First-principles data

tetragonal InRuSc2 [P4/mmm, tetragonal]
functional: DFT (r2SCAN)
Im ε_inter at ħω = 3 eV: 14
Im ε_inter at ħω = 5 eV: 9.0

tetragonal Zn4Au5Sc [P4/mmm, tetragonal]
functional: DFT (r2SCAN)
real part of the dielectric function at 633 nm: -11
absorptive part ε2 of the complex permittivity for 633 nm light: 12

orthorhombic Al2Ag5Ca [Immm, orthorhombic]
functional: DFT (r2SCAN)
bulk modulus K: 72 GPa

monoclinic Al3Ga6Mg [P2_1/m, monoclinic]
functional: DFT (r2SCAN)
mean Bader atomic volume of magnesium: 6.6 Å3
mean Bader atomic volume of gallium: 20.5 Å3
mean Bader atomic volume of aluminum: 14.1 Å3

tetragonal Pt5CaP [P4/mmm, tetragonal]
functional: DFT (r2SCAN)
density of states at the Fermi level with spin-orbit coupling: 0.35 per eV per atom
E_coh (SOC): 5.06 eV/atom

Sc3MgCo2 [P4/mmm]
functional: r2SCAN+SOC
total spin magnetisation (μ₀M_spin): 0.11 T

hexagonal PtFe2 [P6_3/mmc, hexagonal]
functional: DFT (r2SCAN)
magnitude of the Pt spin magnetic moment with spin-orbit coupling: 0.37 μB
total spin magnetic moment with spin-orbit coupling: 5.93 μB per formula unit

triclinic C8H6O4S2W [P-1, triclinic]
functional: r2SCAN+SOC
energy separation of the spin-split valence bands: 0.00 meV
valence-band spin-splitting constant: 0.00 eV Å
spin splitting ΔCB: 0.00 meV
CB spin-splitting coefficient α: 0.00 eV Å

tetragonal Al4Ir5Nb [P4/mmm, tetragonal]
functional: DFT (r2SCAN)
reflectance at 450 nm: 43 %
reflectance at 550 nm: 46 %
reflectance at 633 nm: 53 %
reflectance at 650 nm: 53 %

monoclinic PbCaNa2O4 [P2/m, monoclinic]
functional: DFT (r2SCAN)
shortest Pb–O bond length: 2.14 Å
shortest Ca–O bond length: 2.34 Å
shortest Na–O bond length: 2.39 Å

monoclinic TcNa3O4 [P2/c, monoclinic]
functional: DFT (r2SCAN)
E_form: -1.79 eV/atom

orthorhombic AlZnAuNb [Pmmm, orthorhombic]
functional: DFT (r2SCAN)
400–700 nm absorption cross section per volume of a sphere in water in the small-particle limit: 13 μm²/μm³
700–1350 nm absorption cross section per volume of a sphere in water in the small-particle limit: 7.7 μm²/μm³